gaseous BCl2(OH), name: dichloro(hydroxy)borane | ωB97M-V without VV10//ωB97X-D3(BJ) | total dipole moment: 1.74 D